DFT results

low-density amorphous InGaZnO4 (5.53 g/cm³), O atom (neighbours Ga at 1.84 Å (which has 4 O), Ga at 1.88 Å (4 O), Zn at 1.99 Å (4 O); 2.56 Å from the defect) at an O vacancy holding one H (charge +1; as H on metal; the missing O was bonded to 1 In, 1 Ga and 1 Zn; nearest metals Zn at 1.9 Å, In at 2.1 Å, Ga at 2.7 Å, Zn at 3.4 Å and Zn at 3.4 Å) by HSE06 on r2SCAN geometries (remark: such values missed their lab check; a learned potential made the glass; includes a lasting rearrangement of the glass) → quadrupole coupling C_Q of ¹⁷O 5.47 MHz, field-gradient asymmetry η 0.07